First-principles data

PBEsol ΔSCF on r²SCAN+rVV10 geometries run on pristine TiN(100), C atom (bonded to 3 H and O; one of 3 alike) of intact adsorbed Si(nPr)(OMe)3, coverage = 0.56/nm2 (remark: not checked against measurements; the hole is probably overscreened in this small cell) finished: core-level C 1s binding-energy shift (relative to C bonded to 3 H and O in gaseous Si(nPr)(OMe)3, a mean over 3 such atoms, after adding the adsorbate-free surface's work function) = -1.86 eV
r²SCAN ΔSCF on r²SCAN+rVV10 geometries run on Ir(111)-(2×2) with 0.25 ML of O in fcc sites, C atom (in C10H28N5Ta; bonded to N, and to 3 Ir of the surface) of reacted Ta(NMe2)5 (split into C10H28N5Ta (on Ir and O) and 2 × H (on Ir)), coverage = 0.98/nm2 (remark: not checked against measurements; other products may be lower) finished: C 1s binding energy plus the adsorbate-free surface's work function, minus the 1s binding energy of C bonded to 3 H and N in gas-phase Ta(NMe2)5 = -0.26 eV
r²SCAN ΔSCF on r²SCAN+rVV10 geometries run on hydroxylated α-Al₂O₃(0001) (15.3 bridging OH/nm²), C atom (bonded to 2 H, O and C; one of 5 alike) of intact adsorbed Ta(OEt)5, coverage = 0.73/nm2 (remark: not checked against measurements) finished: core-level C 1s binding-energy shift (relative to C bonded to 2 H, O and C in gaseous Ta(OEt)5) = -0.96 eV, initial-state part of the C 1s shift (relative to C bonded to 2 H, O and C in gaseous Ta(OEt)5) = -0.13 eV, final-state (screening) part of the C 1s shift (relative to C bonded to 2 H, O and C in gaseous Ta(OEt)5) = -0.83 eV
HSE06 ΔSCF on r²SCAN+rVV10 geometries run on clean Ge(100)-p(2×2) surface with asymmetric dimers, C atom (bonded to H and 2 C; C-C 1.38 to 1.48 Å) of intact adsorbed Pt(MeCp)Me3, coverage = 0.78/nm2 (remark: not checked against measurements; partly dissociated, with a bond stretched by over 18%; at best metastable, as a reacted form is lower; less sure, as electrons probably drifted into a level that the hole pulls down) finished: core-level C 1s binding-energy shift (relative to C bonded to H, 2 C and Pt in gaseous Pt(MeCp)Me3, 1.41, 1.43 and 2.33 Å from its heavy neighbours) = -1.01 eV
HSE06 ΔSCF on r²SCAN+rVV10 geometries run on p(2×2) asymmetric-dimer phase of clean Si₀.₅Ge₀.₅(100), C atom (in C2H6N; bonded to 3 H and N; one of 2 alike) of reacted HfCp(NMe2)3 (split into C9H17HfN2 (on Ge) and C2H6N (on Si)), coverage = 0.82/nm2 (remark: not checked against measurements; one random arrangement of the alloy; other products may be lower) finished: carbon 1s binding energy relative to that of C bonded to 3 H and one N in cyclopentadienyl tris(dimethylamino)hafnium vapour = -0.54 eV
PBEsol ΔSCF on r²SCAN+rVV10 geometries run on clean (111) surface of copper, C atom (in C4CoO4; bonded to O and Co; one of 2 alike) of reacted Co2(CO)8 (split into 2 × C4CoO4 (on Cu)), coverage = 1.14/nm2 (remark: not checked against measurements; other products may be lower) finished: core-level C 1s binding-energy shift (relative to C bonded to O and Co in gaseous Co2(CO)8, a mean over 6 such atoms, after adding the adsorbate-free surface's work function) = -2.16 eV
PBEsol ΔSCF on r²SCAN+rVV10 geometries run on α-cristobalite SiO₂ (101) with silanol number α_OH = 4.9 nm⁻² (single silanols), C atom (in C4H10InO3; bonded to 3 H and C; one of 2 alike) of the adsorbed product of the step O-InEt2* + O3 → O-InEt(OOOEt)* (earlier: InEt3 binds at O-H and loses Et as C2H6), coverage = 0.61/nm2 (remark: not checked against measurements; the product may have lower forms) finished: core-level C 1s binding-energy shift (relative to C bonded to 3 H and C in gaseous InEt3) = 0.02 eV
PBEsol ΔSCF on r²SCAN+rVV10 geometries run on bare, unpassivated (001) surface of the monoclinic polymorph of HfO₂, C atom (bonded to O and 2 C, and to O of the surface) of intact adsorbed hexafluoroacetylacetone (enol), coverage = 0.95/nm2 (remark: not checked against measurements; the surface is metastable, as it has a lower form; at best metastable, as a reacted form is lower; a bond of the surface opens) finished: C 1s BE shift from the C site in an isolated Hhfac molecule coordinated to O and 2 C (adjacent non-hydrogen atoms at 1.31, 1.36 and 1.52 Å) = 0.06 eV
RPBE ΔSCF on r²SCAN+rVV10 geometries run on pristine NiAl(110), C atom (in a molecule with no bond to the surface; bonded to 3 C and Pt) of intact adsorbed Pt(MeCp)Me3, coverage = 1.08/nm2 (remark: not checked against measurements; a charge-transfer final state, so the main line may lie higher) finished: core-level C 1s binding-energy shift (relative to C bonded to 3 C and Pt in gaseous Pt(MeCp)Me3, after adding the adsorbate-free surface's work function) = -0.81 eV
HSE06 ΔSCF on r²SCAN+rVV10 geometries run on monoclinic ZrO₂(1̄11) hydroxylated to 4.5 bridged OH groups/nm², C atom (bonded to 2 H, N and C; one of 4 alike) of intact adsorbed SiH2(NEt2)2, coverage = 0.75/nm2 (remark: not checked against measurements; a bond of the surface opens) finished: C 1s BE shift vs. the C bonded to C, N and 2 H in bis(diethylamino)silane vapour = -1.22 eV
PBEsol ΔSCF on r²SCAN+rVV10 geometries run on clean (111) surface of rhodium, C atom (in C2H6Al; bonded to 3 H and Al) of the adsorbed product of the step AlMe3 → AlMe2* + Me*, coverage = 1.01/nm2 (remark: not checked against measurements; the product may have lower forms) finished: C 1s CLS (reference: C bonded to 3 H and Al in TMAl gas, WF of the adsorbate-free surface added) = -0.78 eV
r²SCAN ΔSCF on r²SCAN+rVV10 geometries run on bare Si(111), with adatoms and rest atoms (2×2), C atom (bonded to 3 H and O) of intact adsorbed MeOH, coverage 0.65 per nm² (remark: not checked against measurements; the real surface's full reconstruction is left out; less sure, as electrons probably drifted into a level that the hole pulls down) finished: C 1s binding energy shift relative to C bonded to 3 H and O in gas-phase methanol = 0.05 eV, final-state (screening) part of the C 1s shift (relative to C bonded to 3 H and O in gaseous MeOH) = -2.20 eV